heavily tin-doped InP (F-43m, 1.2×10²¹ dopant atoms/cm³ on 6.25% of the phosphorus sites), periodic array of neutral dopants, at the undoped r2SCAN+rVV10 lattice, no spin-orbit coupling by LAK on r²SCAN geometries (remark: not checked against measurements; its carriers are neither clearly free nor bound) -> energy shift on doping of the lowest component of the split conduction band minimum 0.133 eV, unfolded spectral weight of the lowest component of the split conduction band minimum 87 %, ΔE of the second-lowest split CBM level (doped minus undoped) 0.851 eV, spectral weight of the second-lowest level of the split conduction band edge 8 %
gaseous CoCp(CO)(N2), name: carbonyl(cyclopentadienyl)(dinitrogen)cobalt by PBE0-D3(BJ)//ωB97X-D3(BJ) (remark: not checked against measurements; the double hybrid and the other functionals disagree; a ground state's spin is unsure; another form is lower in this method) -> EA (adiabatic, anion made up of loosely associated fragments) 0.66 eV
(Ca, Zr)-codoped w-GaN with Ca on 8.33% and Zr on 8.33% of cation sites, (0001) film at -2% biaxial strain, one quasi-random Ga40Ca4Zr4N48 cell, lowest unconstrained path found for polarization reversal in 48 formula units by r²SCAN+rVV10 -> transition-state cell volume normalized per cation site 23.92 Å3, transition-state c/a ratio 1.685, calculated band-gap energy (at the transition state) 2.0 eV
N2H4 adsorbed on NH-precovered Ir(211) with 9.1 NH per nm², 1.09 nm² cell by rev-vdW-DF2 (remark: this method missed its lab check on clean surfaces) -> adsorption energy, with more negative values meaning stronger binding -1.24 eV, shift in adsorption energy vs. the clean surface (positive if weaker) 0.84 eV
the reaction SiH3CH3* → SiH2CH3* + H* on Si-terminated NbSi2(10-12) precovered with 5.2 I per nm², 1.53 nm² cell by harmonic transition-state theory on RPBE//rev-vdW-DF2 (remark: the layer rearranges into a higher form than its reference, and a lower one may exist; the surface itself rearranges) -> log10 of the reverse rate constant in s⁻¹ at 300 °C, per site at unit coverages 9.2
defective BaZrO3 (perovskite, 8 f.u. cell, 1 Ba vacancy + 1 O vacancy), lowest arrangement found, stress-free, space group Amm2 by DFT-PBEsol (remark: not checked against measurements) -> softest optical mode frequency at Γ (38 atoms per cell, LO-TO splitting not included) 50 cm-1, ω_max(Γ) (optical modes, 38-atom cell, no LO-TO splitting) 847 cm-1
first intermediate in the aqueous cleavage of the Si-O bond of SiF3-OTi(OH)3 (a cluster model of a silicate of Ti) by HF with H3O⁺, 3 further explicit waters, etchant at 1 mol/L, its parts already together, associative path; at this point: adduct by ωB97M-V/SMD//B3LYP-D4 -> Wiberg bond order (WBO) of the silicon–oxygen bond to the leaving group 0.66, central Si atomic charge (IAO) 2.05 e, charge of the departing O atom in the intrinsic atomic orbital basis -0.78 e
CH2OH adsorbed on C6H6-precovered Mo(110) with 1.7 C6H6 per nm², 1.75 nm² cell by rev-vdW-DF2 -> shortest C-Mo distance (adsorbate C, surface Mo) 2.25 Å, shortest O-Mo distance (adsorbate O, surface Mo) 2.28 Å, longest C-H bond length in the adsorbate 1.13 Å, intramolecular C–O bond length of the adsorbed species 1.51 Å, intramolecular O–H bond length of the adsorbed species 0.98 Å
isolated Co adatom on Pt(111) under 1.5% biaxial tensile strain by r²SCAN+rVV10 (remark: not checked against measurements; the slab's magnetism may be an artefact) -> adatom migration barrier for hopping in the most favourable direction 0.209 eV
amorphous GeSe, reaction Ge-Se + HF → Ge-F + H-Se of one molecule with one Ge-Se bond, at one 2.37 Å bond picked for a low transition state, with the attacked Ge bonded to 2 Se and 2 Ge, and the leaving Se to 2 Ge at an angle of 113° to the bond by r²SCAN on r²SCAN+rVV10 geometries (remark: the same calculation in r2SCAN+rVV10 missed its lab check on reaction energies; a learned potential made the glass; the attacked bond doesn't fully break) -> energy change on reaction, starting from the free gas and the gas-free glass (negative when favoured) 0.27 eV
2H-AlN, beryllium–lithium complex (Be_Al–Li_Al), charge -1, spin 1, about C1 symmetry, nucleus: Al with 4 N at 1.87 to 1.91 Å, 4.64 Å from the atom with the most spin by hybrid DFT (HSE06) (remark: the isotropic part lacks core polarization) -> smallest-magnitude principal value of the ²⁷Al hyperfine tensor -12.3 MHz, principal ²⁷Al hyperfine coupling of second-largest magnitude -13.6 MHz, ²⁷Al principal hyperfine constant Aii (largest in magnitude) -14.0 MHz
HfC in Fm-3m, #225, vacancy-mediated manganese diffusion, on C's site, paired with a vacancy of C by RPBE on r²SCAN geometries (remark: not checked against measurements; activation energies built on it missed their lab check) -> activation energy for migration in three dimensions 2.30 eV, E_saddle,max (solute hops) − E_min (solute–vacancy pair) 0.27 eV
an O vacancy in amorphous In-Ga oxide (In:Ga = 3:1), mean over samples by HISS + transition-state theory with r²SCAN prefactors (remark: a learned potential made the glass; not checked against measurements) -> lg(D / cm² s⁻¹) at 100 °C for q = +2 -22.2, lg(D / cm² s⁻¹) at 200 °C for q = +2 -17.7, lg(D / cm² s⁻¹) at 300 °C for q = +2 -14.8
ZnEt2 adsorbed on bare diamond(100), with symmetric dimers (2×1), coverage 0.99 per nm², reacted: split into ZnC2H5 (on C) and C2H5 (on C), 1 Zn-C bond opened by HSE06-D3//r²SCAN+rVV10 (remark: the same calculation in r2SCAN+rVV10 missed its lab check; other products may be lower) -> ΔE_ads, reactive, from the gas phase (exothermic < 0) -4.30 eV
low quartz (SiO2), tin–copper complex (Sn_Si–Cu_i), charge 0, spin 1/2, about C1 symmetry, nucleus: Si with 4 O at 1.59 to 1.62 Å, 3.21 Å from the atom with the most spin by DD-PBE0 on HSE06 geometries (remark: this charge is never the stable one; the isotropic part lacks core polarization) -> ²⁹Si isotropic hyperfine coupling constant -1.84 MHz, ²⁹Si anisotropic hyperfine parameter b (with A∥ = a + 2b) -1.21 MHz
monoclinic HfO2, indium–magnesium complex (In_Hf–Mg_Hf), in its lowest form at each charge by DD-r²SCAN (remark: the pair may not be bound; not checked against measurements) -> lowest principal elastic dipole moment at charge -3 and EF = Ev (positive sign: defect expands the lattice) 1.1 eV, elastic dipole tensor, middle principal component, q = -3, EF at VBM, positive if the defect expands the lattice 5.8 eV, highest principal component of the elastic dipole tensor, P_max (charge state -3, Fermi level at the valence band maximum, positive for expansion of the host) 17.6 eV
amorphous 1:1:2 indium-gallium-zinc oxide, O atom (bonded to 1 In, 1 Ga and 2 Zn at 1.82 to 2.12 Å), defect-free, quenched sample 8 by DFT (r2SCAN) (remark: such values missed their lab check; a learned potential made the glass) -> C_Q(¹⁷O) -1.62 MHz, quadrupolar asymmetry parameter ηQ 0.69
reaction Ni(iPr-dad)* → Ni* + iPr-dad* on Ni/Si-terminated NiSi(111), iPr-dad: 1,4-diisopropyl-1,4-diazabutadiene by harmonic transition-state theory on optB88-vdW//rev-vdW-DF2 (remark: the same calculation in rev-vdW-DF2 missed its lab check on barriers; the surface itself rearranges; the saddle has no imaginary mode on a rigid slab) -> log10 of the reverse rate constant in s⁻¹ at 300 °C, per site at unit coverages 0.9
amorphous 3:1:1 indium-gallium-zinc oxide, O atom (bonded to 3 In and 1 Ga; 3.99 Å from the defect) at interstitial H (charge +1; as a hydroxyl; nearest metals In at 2.5 Å, Ga at 2.6 Å, Zn at 2.6 Å, In at 2.6 Å and In at 2.7 Å) by HSE06 on r²SCAN geometries (remark: such values missed their lab check; a learned potential made the glass) -> C_Q(¹⁷O) 1.55 MHz
MgZnO2 (Pmc21) with In on 12.5% of the Mg sites (2.6×10²¹ cm⁻³), ordered alloy, periodic array of neutral dopants, at the undoped r2SCAN lattice, no spin-orbit coupling by TASK on r²SCAN geometries (remark: not checked against measurements; the mass is rough, as the band is strongly mixed) -> Fermi-surface band velocity as a fraction of the undoped band's, corrected for folding by the dopant superlattice 0.86
theta-Al2O3, nitrogen–vacancy complex (N_O–V_Al), charge -1, spin 1/2, on the Al site with 4 O at a mean 1.77 Å and the O site with 3 Al at a mean 1.79 Å, about C1 symmetry, nucleus: O with 1 N at 1.35 Å and 1 Al at 1.95 Å, 1.35 Å from the atom with the most spin by hybrid DFT (HSE06) (remark: this charge is never the stable one) -> a_iso(¹⁷O) -35.8 MHz, uniaxial hyperfine constant b of the oxygen-17 nucleus (A∥ = a + 2b) -54.8 MHz, electric quadrupole interaction constant eQV_zz/h of O-17 -12.2 MHz, electric field gradient asymmetry parameter 0.63, net spin within the atom's Voronoi cell 0.308 electrons, s-orbital spin population in the atom's PAW sphere 0.006 electrons
TaAl3 in I4/mmm, D022 structure, in biaxial tension in (110), equal strains in the plane, free along its normal by DFT (r2SCAN) -> strain along the plane normal under 0.8% biaxial strain -0.2 %, strain along the plane normal under 2% biaxial strain -0.6 %, strain along the plane normal under 4% biaxial strain -1.0 %, strain along the plane normal under 6% biaxial strain -1.4 %, strain along the plane normal under 8% biaxial strain -1.8 %, strain along the plane normal under 10% biaxial strain -2.2 %
glassy As2Se3, reaction As-As + HCl → As-Cl + H-As of one molecule with one As-As bond, at one 2.52 Å bond picked as typical, with the attacked As bonded to 2 Se and 1 As, and the leaving As to 2 Se and 1 As at angles of 93° and 106° to the bond, in the product by r²SCAN+rVV10 (remark: a learned potential made the glass) -> distance d between the As at the site of attack and the leaving As 3.82 Å, As–Cl distance (attacked atom to the molecule's Cl) 2.34 Å, Cl(molecule)–H(transferred) distance 2.85 Å, distance of the transferred hydrogen atom from the leaving arsenic atom 1.52 Å
HBr-mediated splitting of the Al–O bond in the Al(OH)2(H2O)-OSi(OH)3 cluster model of aluminum silicate in aqueous media, 3 further explicit waters, etchant at 1 mol/L, its parts already together, a path on which the metal first binds the new group by ωB97M-V/C-PCM//B3LYP-D4 (remark: this method missed its lab check; includes the metal's uptake of water; the metal may hold too few waters; forms with a further bridge, which can be much lower, were left out) -> complexation free energy at 25 °C (reactant complex minus separated reactants) -53.7 kJ mol⁻¹
H interstitial in amorphous In-Ga-Zn-O (In:Ga:Zn = 5:1:3), 168-atom sample no. 6 by HISS + transition-state theory with r²SCAN prefactors (remark: a learned potential made the glass; the activation energy is too high, to judge by measurements) -> common logarithm of the pre-exponential diffusion constant D₀ in cm² s⁻¹, charge state +1, 100 to 400 °C 0.3
gaseous AlH(NEt2), name: (diethylamido)hydridoaluminium by binary-encounter-Bethe (BEB) theory on G0W0 levels//ωB97X-D3(BJ) (remark: not checked against measurements) -> total electron-impact ionization cross section at 50 eV 17.7 Å², total electron-impact ionization cross section at 70 eV 18.3 Å², total electron-impact ionization cross section at 100 eV 17.5 Å², total electron-impact ionization cross section at 200 eV 13.5 Å², total electron-impact ionization cross section at 500 eV 7.74 Å², total electron-impact ionization cross section at 1000 eV 4.65 Å²
hexafluoroacetylacetone (enol) adsorbed on fluorinated bixbyite Y2O3(111), with 3.1 bridging F per nm², coverage 0.52 per nm², intact by ωB97M-V//r²SCAN+rVV10 (remark: not checked against measurements; at best metastable, as a reacted form is lower in r2SCAN+rVV10) -> Ead (negative values indicate attraction to the surface) -2.78 eV
(001) face of fluorinated anatase TiO2 (terminal F: 4.7 per nm²) after 0.8 O per nm² were each replaced by 2 F atoms, 1.28 nm² cell by r²SCAN+rVV10 (remark: a rebuilt layer, which a real surface needn't reach; from a provisional projection) -> mean ICOHP per F–Ti bond, added F with 1 Ti neighbours -6.46 eV, mean ICOBI per F–Ti bond, added F with 1 Ti neighbors 0.96
an SnS-type monolayer of SiGeSeTe (Si and Se above, Ge and Te below), in a form that is relaxed from a start with the two planes slid opposite ways, and the metals close together between the chalcogens, on the polar form's lattice by r²SCAN+rVV10 (remark: not checked against measurements; the gap closes away from the polar form, so it's sensitive to the k-mesh) -> relative energy E_rel with the polar configuration as reference -394.14 meV per 4-atom cell
atomic I on Si-terminated PtSi(011) (b < a < c setting) with 5.1 F per nm² preadsorbed, 1.58 nm² cell by rev-vdW-DF2 (remark: this method missed its lab check on clean surfaces) -> adsorption energy, with more negative values meaning stronger binding -1.78 eV, shift in adsorption energy vs. the clean surface (positive if weaker) 0.95 eV
H* + SiBr* → Si* + HBr* on W(110) by r²SCAN+rVV10//rev-vdW-DF2 (remark: the same calculation in rev-vdW-DF2 missed its lab check; only an estimate, as no saddle converged) -> transition-state energy relative to the separately adsorbed reactants 2.49 eV
gaseous SiCl3(OSiMe3), name: trichloro(trimethylsiloxy)silane by G0W0@ωB97X-D3(BJ)//ωB97X-D3(BJ) -> binding energy of occupied level 7 counted down from the HOMO, degenerate levels counted once 14.3 eV, binding energy of occupied level 8 counted down from the HOMO, degenerate levels counted once 14.7 eV, binding energy of occupied level 9 counted down from the HOMO, degenerate levels counted once 15.1 eV, binding energy of occupied level 10 counted down from the HOMO, degenerate levels counted once 15.3 eV, binding energy of occupied level 11 counted down from the HOMO, degenerate levels counted once 16.7 eV, binding energy of occupied level 12 counted down from the HOMO, degenerate levels counted once 18.9 eV